Simulation summary

Task: estimate the PBE+D3(BJ) result for ZnTlGaO4 (space group #160).
Answer: hole mass (harmonic mean over directions) 0.617 m_e

Task: estimate the PBEsol result for Ba2SrZr2Nb2O12 (space group #166).
Answer: hole mass (harmonic mean over directions) 1.358 m_e

Task: estimate the PBE result for Li4Ag4SO3 (space group #44).
Answer: hole mass (harmonic mean over directions) 1.578 m_e, shear modulus (Hill average) 11.12 GPa, Young's modulus (Hill average) 31.19 GPa, highest zone-centre vibration of the computed cell 616.1 cm⁻¹, energy of mixing from LiAgO and LiAgS in the I4/mmm structure 45.96 meV/atom and Poisson's ratio (Hill average) 0.402

Q: What does r2SCAN give for CsGeI3 (space group R3m)?
A: The hole mass (harmonic mean over directions) is 0.172 m_e.

Q: What does r2SCAN+rVV10 give for a 2D sheet of MnP2SnS6 (space group #5) (2 layers)?
A: The hole mass (harmonic mean over directions) is 0.848 m_e and the largest spin moment on one atom is 4.376 μB.

Task: estimate the LDA result for a 2D sheet of HfPtSSe3 (space group #8) (4 layers) (remark: doubtful: the gap is so narrow that the bands may be inverted).
Answer: hole mass (harmonic mean over directions) 0.413 m_e

Task: estimate the PBE+D3(BJ) result for Sn2Pt2S7Se (space group Cm).
Answer: hole mass (harmonic mean over directions) 0.583 m_e

Task: estimate the r2SCAN+D3(BJ) result for a 2D sheet of Sn3SSe5 (space group #8) (1 layer).
Answer: hole mass (harmonic mean over directions) 0.404 m_e